Crystal; Case; Theory; Remark; Quadrupole coupling C_Q of ²H [MHz]; Field-gradient asymmetry η
amorphous InGaZnO4 of low density (5.53 g/cm³); "H atom (neighbours Zn at 1.67 Å (which has 5 O), Ga at 1.80 Å (4 O), Zn at 2.19 Å (4 O); nearest O at 2.35 and 2.50 Å) at interstitial H (charge -1; as H on metal; nearest metals Zn at 1.7 Å, Ga at 1.8 Å, Zn at 2.2 Å, Ga at 2.9 Å and Ga at 3.1 Å)"; LAK on r²SCAN geometries; "such values missed their lab check, which had only other elements; a learned potential made the glass; usually not the lowest form at this charge"; 0.075; 0.19